Computed values

Compound & Space group & Case & Theory & Ideal tensile strength [GPa] & Tensile strain at the peak stress [%] \\
\hline
InHf$_4$N$_3$ & P6$_3$/mmc, #194 & along: 0 0 1 & DFT-r2SCAN & 21.1 & 14 \\